Calculated properties

Compound & Space group & System & Method & Energy of substitution [eV] \\
\hline
SbTe$_5$ & P2/m & point defect Sn$_{Sb}$, 1 out of 4 & DFT-r2SCAN & -0.3 \\